Ti [P6_3/mmc], fully relaxed (10-10)[-12-10] shear deformation by r2SCAN (remark: in r2SCAN the structure is unstable, or nearly so, even before it's strained) → distance between the Ti-Ti neighbours that the load stretches most (at 0% shear strain) 2.936 Å, distance between the Ti-Ti neighbours that the load stretches most (at 1.4% shear strain) 2.954 Å, distance between the Ti-Ti neighbours that the load stretches most (at 3.5% shear strain) 2.984 Å, distance between the Ti-Ti neighbours that the load stretches most (at 7% shear strain) 3.041 Å, distance between the Ti-Ti neighbours that the load stretches most (at 8.8% shear strain) 3.074 Å, distance between the Ti-Ti neighbours that the load stretches most (at 10.5% shear strain) 3.116 Å